## KCd(NO2)3 [R3]
r2SCAN+rVV10 results
G: 15 GPa
E: 39 GPa